DFT results

RPBE//rev-vdW-DF2 predicts that the reaction Ru(acac)2(CO)2* + O* → Ru(acac)(CO)2* + CH3C(O)2CHC(CH3)O* on Ru(10-15) precovered with 5.9 O per nm² (1.69 nm² cell, acac: acetylacetonate) (remark: the barrier may be too high, as the path starts above the reactants' lowest state; the saddle has no imaginary mode on a rigid slab; the layer rearranges into a higher form than its reference, and a lower one may exist; the search may have missed a lower arrangement of the layer; the clean surface was searched harder than the layer; DFT didn't follow the whole path; the clean surface's cell may differ in width; the clean surface's value is doubtful; it binds differently on the clean surface) has a ΔΔE_TS (covered − clean, each vs. gas phase) of 3.24 eV.